First-principles data

PBE0-D3(BJ)//ωB97X-D3(BJ) gives the gas-phase dissociative ionization e⁻ + Sb(OEt)3 → Sb(OEt)2⁺ + OEt + 2 e⁻ (remark: not checked against measurements; a structure keeps a stray imaginary mode) a thermochemical threshold energy at 0 K of 9.84 eV.
r²SCAN gives Na_i in amorphous Ta4N5 (largest interstitial voids as initial sites, relaxed, arithmetic mean over sites) (remark: a learned potential made the glass) a Bader charge of Na (at rest) of 0.82 e, a Bader volume of Na (at rest) of 7.2 Å³, a magnetic moment of Na (at rest) of 0.0 μB and a distance from Na to its nearest atom (at rest) of 2.29 Å.
r2SCAN+rVV10 gives InMe3 adsorbed on amorphous SiO2 with 4.1 Si-CH3 per nm² (coverage 0.69 per nm², intact) (remark: one small patch, and a learned potential made the glass; at best metastable, as a reacted form is lower in r2SCAN+rVV10) a deformation energy of the surface of 0.04 eV, a deformation energy of the adsorbate of 0.05 eV, an interaction energy of the deformed adsorbate and surface of -0.79 eV and a nonlocal dispersion term of the adsorption energy of -0.31 eV.
transition-state theory on rev-vdW-DF2//r2SCAN+rVV10 gives the reaction Hf(NMe2)4 → Hf(NMe2)3* + NMe2* (Hf(NMe2)4 = tetrakis(dimethylamido)hafnium) at a full inhibitor layer of methoxytrimethylsilane (bound by SiMe3(OMe) → SiC4H11O* + ½ H2; 2.5 per nm²), less one molecule per cell, on bare Ru(0001) (1.57 nm² cell, gas at 10 Pa) (remark: not checked against measurements; from a constrained structure, not a true saddle; the product can fall back, so it assumes a further step that takes 1 s; with estimated vibrations) a log10 of the net rate per site in s⁻¹, ignoring competing reactions (150 °C) of -11.1, a log10 of the net rate per site in s⁻¹, ignoring competing reactions (250 °C) of -12.8 and a log10 of the net rate per site in s⁻¹, ignoring competing reactions (350 °C) of -13.9.
r2SCAN on HSE06 geometries gives a vacancy of Si next to interstitial O in 4H-SiC (P63mc) (4H polytype, charge +1, spin 1/2, on the hexagonal site of Si, about Cs symmetry, nucleus: Si with 4 C at 1.84 to 1.89 Å, 1.84 Å from the atom with the most spin, mean of 3 alike) (remark: a lower, rearranged state exists; the isotropic part lacks core polarization) an isotropic ²⁹Si hyperfine coupling a of 31.9 MHz and an axial ²⁹Si hyperfine coupling b (A∥ = a + 2b) of 0.64 MHz.
r2SCAN molecular dynamics gives one impact of a neutral 25 eV Ar atom on pristine Si(100) in the p(2×2) asymmetric-dimer structure (normally incident, aimed 1.79 Å from a top-layer Si atom and 0.84 Å from one 1.4 Å deep, substrate temperature 0 K, depths relative to the highest substrate atom, negative above it) (remark: one trajectory, not a mean) a distance from the projectile to its nearest atom (at 1.2 fs) of 3.77 Å, a distance from the projectile to its nearest atom (at 7.1 fs) of 3.21 Å, a distance from the projectile to its nearest atom (at 13 fs) of 2.71 Å, a distance from the projectile to its nearest atom (at 19.1 fs) of 2.30 Å, a distance from the projectile to its nearest atom (at 25.4 fs) of 2.08 Å and a distance from the projectile to its nearest atom (at 32.3 fs) of 1.87 Å.
r2SCAN+rVV10 predicts that a freestanding HfO2 membrane with (101) faces and 8 cation layers, derived from the polar oIII polymorph (Pca2_1) (polar axis: c, cell: 1x2 (73 Å²), positive face: F⁻ added, negative face: F replaces O, 1 of each per cell) (remark: not checked against measurements) has a mean bond length in cation layer 1 (counted from the polarization's positive face) of 2.059 Å, a mean bond length in cation layer 2 (counted from the polarization's positive face) of 2.117 Å, a mean bond length in cation layer 3 (counted from the polarization's positive face) of 2.128 Å, a mean bond length in cation layer 4 (counted from the polarization's positive face) of 2.127 Å, a mean bond length in cation layer 5 (counted from the polarization's positive face) of 2.126 Å and a mean bond length in cation layer 6 (counted from the polarization's positive face) of 2.130 Å.
LAK on r2SCAN geometries gives a Zn atom (neighbours O at 1.89, 1.94, 2.11 and 2.13 Å; nearest metal Ga at 2.73 Å; 3.78 Å from the defect) at an O vacancy (charge +2; the missing O was bonded to 2 Ga and 1 Zn; nearest metals Ga at 1.9 Å, Zn at 1.9 Å, Ga at 2.0 Å, Zn at 3.2 Å and Zn at 3.3 Å) in InGaZnO4 quenched into the amorphous state at 3 K ps⁻¹ (remark: such values missed their lab check; a learned potential made the glass) a quadrupole coupling C_Q of ⁶⁷Zn of -27.2 MHz and a field-gradient asymmetry η of 0.80.
rev-vdW-DF2 gives CH3C(CH)CH2 on the Al-terminated (100) surface of RuAl a shortest bond from adsorbate C to surface Al of 2.08 Å and a longest C-C bond length within the adsorbate of 1.51 Å.
harmonic transition-state theory on rev-vdW-DF2 gives the elementary step cyclo[C(CH2CH3)(SiCl2)CHCHCHCH]* → cyclo[C(CH2CH3)(SiCl)CHCHCHCH]* + Cl* on the Ni/Si-terminated NiSi(111) surface (remark: this method missed its lab check on barriers; the surface itself rearranges; the saddle has no imaginary mode on a rigid slab; the barrier may be too low, as DFT didn't follow the whole path) a log10 of the backward rate constant in s⁻¹ (300 °C, per site at unit coverages) of 5.9.
DD-PBE0 on HSE06 geometries gives the Al(Si)–Va(O) complex in sinoite (Si2N2O) (charge 0, spin 1/2, about C1 symmetry, nucleus: N with 3 Si at 1.71 to 1.74 Å, 1.71 Å from the atom with the most spin, the 3rd highest in isotropic coupling's size of 3 such) (remark: this charge is never the stable one) an isotropic ¹⁴N hyperfine coupling a of 18.0 MHz, an axial ¹⁴N hyperfine coupling b (A∥ = a + 2b) of 3.72 MHz, a quadrupole coupling eQVzz/h of ¹⁴N of -2.09 MHz and a net spin on the atom (in its Voronoi cell) of 0.070 electrons.
r²SCAN gives interstitial H at the perfect screw dislocation in Ge (Fd-3m) (Burgers vector 1/2⟨110⟩, line along ⟨110⟩, core structure: glide set, reconstructed with a double period, one defect per 16.1 Å of line) (remark: this method missed its lab check in Si) a binding energy to the dislocation (positive if they attract, Fermi level 0.05 eV above the valence band) of 0.78 eV and a binding energy to the dislocation (positive if they attract, Fermi level 0.15 eV above the valence band) of 0.85 eV.
LDA gives anatase-phase TiO2 with 2 Ba substituted for Ti and 2 O atoms removed in a cell of 8 formula units (lowest-energy arrangement identified, zero stress, space group P-1) (remark: not checked against measurements; the anatase cell is probably only metastable) a theoretical band gap of 2.51 eV.
HSE06 on r2SCAN geometries gives a Zn atom (bonded to 4 O; 2.13 Å from the defect) at an O vacancy (charge +2; the missing O was bonded to 3 In and 1 Zn; nearest metals In at 2.1 Å, Zn at 2.1 Å, In at 2.3 Å, In at 2.7 Å and In at 3.3 Å) in amorphous In-Ga-Zn-O (In:Ga:Zn = 2:1:2) (remark: such values missed their lab check; a learned potential made the glass) a quadrupole coupling C_Q of ⁶⁷Zn of -19.9 MHz.
scalar-relativistic CCSD(T) gives an isolated neutral Rb–Xe atom pair (most stable electronic state found, E = 0 for the dissociated atoms) (remark: not checked against measurements) an interaction energy (2.6 Å apart) of 2.075 eV, an interaction energy (2.8 Å apart) of 1.117 eV, an interaction energy (3 Å apart) of 0.600 eV, an interaction energy (3.25 Å apart) of 0.281 eV, an interaction energy (3.5 Å apart) of 0.137 eV and an interaction energy (3.75 Å apart) of 0.070 eV.
r²SCAN predicts that migration of the B interstitial in hafnon (HfSiO4) (path: the lowest for long-range travel along one line, charge +3) (remark: not checked against measurements) has a lowest principal value of the saddle's elastic dipole less the ground state's orientation average (positive if it expands the crystal) of -6.2 eV, a middle principal value of the saddle's elastic dipole less the ground state's orientation average (positive if it expands the crystal) of 4.9 eV and a highest principal value of the saddle's elastic dipole less the ground state's orientation average (positive if it expands the crystal) of 8.0 eV.
LDA gives AlN (wurtzite), Li content 4.17% and Si content 8.33% of cation sites (zero stress, one Al42Si4Li2N48 special quasirandom structure (SQS)) a static permittivity perpendicular to c (at fixed strain) of 8.22 and a static permittivity along c (at fixed strain) of 9.75.
ωB97M-V//ωB97X-D3(BJ) gives the gas-phase dissociation CClBr2I → CClBr2 + I (remark: not checked against measurements) a bond dissociation energy at 0 K of 1.59 eV.
optB88-vdW//rev-vdW-DF2 gives the reaction Ir(MeCp)(chd)* + O* → Ir(MeCp)* + cyclo[CH(O)CHCH2CH2CHCH]* on Ir(211) (chd: 1,3-cyclohexadiene) (remark: this method puts whole depositions too far uphill) a reaction energy (each species adsorbed separately) of 0.00 eV.
scalar-relativistic r2SCAN predicts that an isolated neutral Ca–Au atom pair (most stable electronic state found, E = 0 for the dissociated atoms) (remark: not checked against measurements) has an interaction energy (0.3 Å apart) of 9004.4 eV, an interaction energy (0.35 Å apart) of 6049.0 eV, an interaction energy (0.4 Å apart) of 4170.1 eV, an interaction energy (0.45 Å apart) of 2944.6 eV, an interaction energy (0.5 Å apart) of 2134.9 eV and an interaction energy (0.6 Å apart) of 1198.2 eV.
r2SCAN on r2SCAN+rVV10 geometries predicts that a C atom (bonded to 3 H and In; one of 2 alike) of intact adsorbed InMe3 on amorphous Al2O3 with 7.2 F per nm² (coverage 0.90 per nm²) (remark: one small patch, and a learned potential made the glass; the surface is metastable, as it has a lower form; at best metastable, as a reacted form is lower; a bond of the surface opens) has a Bader charge of C (ground state) of -0.39 e, a Bader charge of C (with the core hole, counting its charge) of -1.20 e, an adsorbate's gain of Bader electrons with the core hole (which overstates the charge transfer) of 0.07 and a range of the initial-state C 1s shifts over the like atoms (highest less lowest) of 0.20 eV.
scalar-relativistic r2SCAN gives an isolated neutral Fe–Hg atom pair (lowest unrestricted SCF solution located) an expectation value of S² (0.8 Å apart) of 0.00, an expectation value of S² (0.9 Å apart) of 0.00, an expectation value of S² (1 Å apart) of 0.67, an expectation value of S² (1.1 Å apart) of 6.01, an expectation value of S² (1.2 Å apart) of 6.01 and an expectation value of S² (1.3 Å apart) of 6.01.
r2SCAN+rVV10 gives the layered Ruddlesden-Popper perovskite Ba2ZrO4 ((001) epilayer with -2% biaxial strain, sp. gr. I4/mmm) (remark: not checked against measurements) a share of O in the valence band edge of 0.93, a share of Ba in the valence band edge of 0.05, a share of Ba in the conduction band edge of 0.93 and a share of O in the conduction band edge of 0.07.
r2SCAN+rVV10 predicts that the reaction RuCpEt(CO)2 → Ru(C5H5)Et(CO)* + CO (RuCpEt(CO)2 = dicarbonyl(cyclopentadienyl)(ethyl)ruthenium) on hydroxylated monoclinic ZrO2 (-111) surface with a bridging OH density of 4.5 nm⁻² (surface cell area 1.33 nm²) has a Ru-O distance at the transition state (a bond that the reaction forms) of 2.66 Å, a Ru-C distance at the transition state (a bond that the reaction breaks) of 2.39 Å and a lower bound on the transition state's imaginary frequency of 140 cm-1.
rev-vdW-DF2 with HSE06 band edges predicts that the P(Al) defect in CuAu-ordered Ga0.5Al0.5As (ordered structure, atoms exchanged with the bulk elements) (remark: not checked against measurements) has a formation energy with Fermi level in mid gap of 2.71 eV and a most stable charge with Fermi level in mid gap of 1 e.
B3LYP-D4/C-PCM with no outer waters gives aqueous [Cu(C3H2O4)(H2O)3] (square pyramidal, doublet, ligand bound by 2 carboxyl O; ligand, in any protonation state: malonate) a O-H bond length of the most positive H of 0.972 Å, a zero-point energy of 336.3 kJ/mol and a coordination number of Cu of 5.
B2GP-PLYP-D3(BJ)//ωB97X-D3(BJ) gives the gas-phase dissociation LaCl3(AsH3) → LaCl2(AsH3) + Cl (remark: not checked against measurements) a bond dissociation energy at 0 K of 5.59 eV.
ωB97M-V//ωB97X-D3(BJ) predicts that the dissociation of InH(NH2)2⁻ into In(NH2)2 and H⁻ in the gas phase (remark: not checked against measurements) has a dissociation energy at 0 K of 2.60 eV.
HSE06 on r2SCAN geometries gives an O atom (bonded to 3 Ga at 1.83 to 2.00 Å) in amorphous Ga-Zn mixed oxide with a molar Ga-to-Zn ratio of 2:1 (no defects, quench #1) (remark: such values missed their lab check; a learned potential made the glass) a quadrupole coupling C_Q of ¹⁷O of 5.76 MHz.
ωB97M-V/SMD//B3LYP-D4 with 12 explicit outer waters gives the reaction [Cu(H2O)4]⁺ + SO3²⁻ ⇌ [Cu(SO3)(H2O)2]⁻ + 2 H2O in aqueous solution (ligand, in any protonation state: sulfite) (remark: this method missed its lab check; the method's mean absolute error on like measurements is 1.8 log units) a log10 of the binding constant at 25 °C of 5.4 and a standard Gibbs energy of reaction at 25 °C of -30.8 kJ/mol.
HSE06 gives an O vacancy in a stack of monoclinic HfO2(010) between Mo(110) electrodes with 5.6 more O per nm² (1.7 Å from the electrode's outer plane at interface 2, at a site bonded to 2 Hf + 2 Mo, 9.4×10¹³ per cm²) (remark: one site in one model) a number of Bader electrons that the electrode gains from the defect of 0.91.
LAK + Boltzmann transport with a constant relaxation time predicts that BaNi2Ge2 (I4/mmm) (at the r2SCAN equilibrium geometry) (remark: the same calculation in r2SCAN missed its lab check on Hall coefficients for a constant mean free path; so anisotropic that a polycrystal's value can lie far from the mean) has an ordinary weak-field Hall coefficient at 295 K (negative if electron-like) (field along a) of 1.97 ×10⁻¹⁰ m³/C, an ordinary weak-field Hall coefficient at 295 K (negative if electron-like) (field along c) of 0.870 ×10⁻¹⁰ m³/C and an ordinary weak-field Hall coefficient at 295 K (negative if electron-like) (averaged over directions) of 1.61 ×10⁻¹⁰ m³/C.